Crystal; System; Theory; Remark; Energy of the most energetic Cl recoil in the target [eV]
α-cristobalite SiO2(101) with 4.9 Cl per nm²; one impact of a neutral 25 eV Ar atom, incident along the normal, aimed at a point 0.1 Å from the highest Si atom, on a line that passes 0.79 Å from Cl 1.9 Å above the top and 0.10 Å from Si at the top, slab at 0 K; r2SCAN molecular dynamics; one trajectory, not a mean; 13.36